compound  space group  case  functional  ¹⁷O isotropic hyperfine coupling constant [MHz]  anisotropic ¹⁷O hyperfine coupling constant b (A∥ = a + 2b) [MHz]  ¹⁷O quadrupolar coupling constant CQ [MHz]  η  ∫(ρ↑ − ρ↓) dV over the atom's Voronoi cell [electrons]  integrated s spin density inside the atomic PAW sphere [electrons]
α-Al2O3  R-3c  La on Al's site next to interstitial O, charge +1, spin 1/2, about C1 symmetry, nucleus: O with 1 O at 1.32 Å, 2 Al at 1.89 to 2.09 Å and 1 La at 2.61 Å, 1.32 Å from the atom with the most spin  HSE06  -26.6  -57.4  -14.6  0.71  0.299  0.005